{"formula": "FeMo2Pt", "sg": "No. 47", "xc": "r2SCAN+SOC", "orbital magnetic moment of iron with spins along the b axis [μ_B]": 0.036}
{"formula": "GaInO4Zn", "sg": "No. 160", "case": "Cr_Zn", "xc": "r2SCAN with HSE06 band edges", "ZPL energy for electron capture by the +3 charge state [eV]": 2.29, "E_rel (e⁻ capture at q = +3) [eV]": 0.91, "⟨ħω⟩ (e⁻ capture, initial q = +3) [meV]": 75, "lower bound on the Huang–Rhys factor S for electron capture in charge state +3": 12.2, "classical ΔEb for nonradiative electron capture at charge +3 [eV]": 0.53, "luminescence band maximum for radiative capture of an electron by the defect with charge +3 [eV]": 1.39}
{"formula": "novgorodovaite (Ca2(C2O4)Cl2·2H2O)", "case": "at 300 kelvin", "xc": "r2SCAN meta-GGA", "percentage contribution of four-phonon processes to the scattering of heat-carrying phonons": 8, "coherence contribution to lattice thermal conductivity in percent": 8}
{"formula": "MnNbZr", "sg": "No. 107", "xc": "r2SCAN+SOC", "orbital moment per Mn atom (M ∥ c) [μ_B]": 0.001, "orbital moment of Mn for a-axis magnetisation [μ_B]": -0.005}